Within LAK + Landauer transport, the O-containing symmetric tilt CSL boundary Σ13 (320)[001] in fcc-Cu (interstitial solute, N/A = 4.34 nm⁻²) (remark: the same calculation in r2SCAN missed its lab check on pure metals' clean boundaries; the solute changed the boundary's structure; may not be converged) is found to have an impurity-induced excess boundary resistance (resistance × area) of 0.638 fΩ m², an AR of 0.759 fΩ m², a R̄ of 46.9 % and a Landauer conductance per unit area of 0.6178 ×10¹⁵ S/m².
P guest atoms at the symmetric (20-21)[1-210] tilt boundary of hcp Ru (solute in place of Ru, solute density per area 4.18 nm⁻²) was studied in PBEsol + Landauer transport (remark: the same calculation in r2SCAN missed its lab check on pure metals' clean boundaries; may not be converged), where its impurity-induced excess boundary resistance (resistance × area) equals 0.226 fΩ m², its AR equals 0.698 fΩ m², its R̄ equals 51.1 % and its Landauer conductance per unit area equals 0.7311 ×10¹⁵ S/m².
Within PBEsol + Landauer transport, copper at the (110) twist boundary (Σ3) of bcc molybdenum (solute in place of Mo, solute density per area 4.75 nm⁻²) (remark: the same calculation in r2SCAN missed its lab check on pure metals' clean boundaries; may not be converged) is found to have an impurity-induced excess boundary resistance (resistance × area) of 0.104 fΩ m², an AR of 0.846 fΩ m², a R̄ of 50.3 % and a Landauer conductance per unit area of 0.5950 ×10¹⁵ S/m².